Within r2SCAN+rVV10, an unsupported 6-cation-layer (100) slab cleaved from ferroelectric o-ZrO2 (Pca21) (polar axis c, 1×2 cell, bare, doped with 1 Mg for Zr and 1 O vacancy per 51 Å² cell, dopants in the middle layers) (remark: not checked against measurements; the doped film is only metastable) is found to have an ECN_av(Mg) of 4.8, an average bond length around magnesium of 2.052 Å, a mean QTAIM charge of Mg of 1.70 e, a minimum Mg–oxygen vacancy separation of 2.37 Å and a mean bond-vector change far from the dopant atoms of 0.09 Å.